Ti$_{5}$Te$_{4}$ [#87], point defect Ta$_{\mathrm{Ti}}$ (12-fold site), on 1 of 15 sublattice sites | DFT (PBEsol) | D(E) averaged from about 0.4 eV below to about 0.4 eV above E$_{F}$: 0.756 states/eV per atom
Zr$_{4}$N(1 1 0) surface [#64], 11.1-Å-thick slab | r2SCAN+rVV10 | work function: 3.13 eV
AlB$_{2}$P$_{3}$ [#156], point defect Si$_{\mathrm{P}}$ (site 4 of 6), on 1 of 18 sublattice sites | DFT (PBEsol) | D(E) averaged from about 0.4 eV below to about 0.4 eV above E$_{F}$: 0.161 states/eV per atom
TiK2Br4I2 [No. 12] | r2SCAN meta-GGA | directionally averaged hole effective mass (harmonic mean): 1.276 m_0
InBiO4 [Cmmm], (100) surface, 10.2 Å film | DFT-LDA (remark: doubtful: it includes the strain energy of another functional's geometry) | surface formation energy: 1.54 J m-2
V6MoFe [Pm-3], neutral Fe vacancy, 32-atom cell, from the pure elements | DFT (PBEsol) | defect formation energy: 3.84 eV
LaRhSi [P213], (001) surface, 12.7 Å film | rMS-RPBEl | D(E) averaged from about 0.2 eV below to about 0.2 eV above E$_{F}$: 0.580 states/eV per atom
Al$_{2}$CuNiRu(1 0 0) surface [#107], 8.9-Å-thick slab | LDA (VWN) | D(E) averaged from about 0.2 eV below to about 0.2 eV above E$_{F}$: 0.537 states/eV per atom
Ni$_{4}$La$_{2}$P$_{3}$(1 0 0) surface [#119], 7.9-Å-thick slab | r2SCAN meta-GGA | work function: 3.69 eV
AsPTe$_{3}$ [#12] | PET-MAD-S 1.6+D3(BJ) (machine-learned potential) | shear modulus (VRH average): 19.38 GPa | VRH Young's modulus: 49.37 GPa | ω$_{max}$(Γ) of the simulation cell: 259.1 cm⁻¹ | Poisson's ratio (Voigt–Reuss–Hill average): 0.274
IrV$_{2}$Ti [#216], point defect Hf$_{\mathrm{V}}$ (next to 4 Ti and 4 V), on 1 of 16 sublattice sites | SevenNet-l3i5 (machine-learned potential) | substitutional energy: 0.09 eV
ordered Ta$_{0.5}$Nb$_{0.5}$Co(0 1 0) surface [#11], 5.9-Å-thick slab | DFT (PBEsol) | surface formation energy: 2.86 J m-2
ZnIr$_{3}$Sc$_{2}$ [#164] | HSE06 hybrid DFT (remark: doubtful: it includes the strain energy of another functional's geometry) | ΔE$_{f}$: -0.93 eV atom⁻¹
AlCoRuTa [#216] | PBEsol+DMFT | maximum dynamically screened moment of a d shell in the paramagnetic state: 0.567 Bohr magnetons | maximum equal-time d-shell moment: 1.482 Bohr magnetons
TiTaRu2 [Cmmm], Mn substituting for Ru (site 1 of 2), 1 in 12 | HISS | D(E) averaged from about 0.4 eV below to about 0.4 eV above E$_{F}$: 0.343 states/eV per atom
Sn$_{3}$S$_{4}$Se$_{2}$, neutral point defect V$_{\mathrm{Se}}$ in a sheet, 27-site supercell | r2SCAN meta-GGA | ionization potential: 5.97 eV
Nb2GaC MAX phase [P63/mmc], N substituting for C, 1 in 8 | HSE06 hybrid DFT | substitutional energy: -0.51 eV
InScY$_{2}$N [#123] | PET-MAD-S 1.6 (machine-learned potential) | volume per atom: 21.0 Å^3/atom
AlGa$_{2}$P$_{3}$ [#6], neutral point defect V$_{\mathrm{Ga}}$ (site 4 of 4), 24-atom supercell, referenced to the pure elements | DFT (PBEsol) (remark: doubtful) | defect formation energy: 4.34 eV
Sn$_{6}$SiO$_{8}$ [#119], point defect Na$_{\mathrm{Sn}}$, on 1 of 12 sublattice sites | SevenNet-l3i5 (machine-learned potential) | substitutional energy: -0.50 eV
Au$_{3}$PtZr$_{2}$Hf$_{2}$ [#107] | DFT (PBEsol) | volume per atom: 18.8 Å^3/atom
Zn$_{2}$Ta [#194], point defect In$_{\mathrm{Zn}}$ (6-fold site), on 1 of 24 sublattice sites | r2SCAN+SOC | D(E) averaged from about 0.4 eV below to about 0.4 eV above E$_{F}$: 0.466 states/eV per atom
NbZr$_{5}$C$_{6}$(0 1 0) surface [#12], 14.7-Å-thick slab | HSE06 hybrid DFT | D(E) averaged from about 0.2 eV below to about 0.2 eV above E$_{F}$: 0.191 states/eV per atom
Pb$_{2}$BaC$_{2}$O$_{6}$F$_{2}$ [#166], nanosheet, 2 layers thick | r2SCAN+rVV10 | mean nearest-neighbor separation: 1.683 Å | thickness between the outermost atoms: 13.28 Å | mean spacing of neighbouring layers: 7.770 Å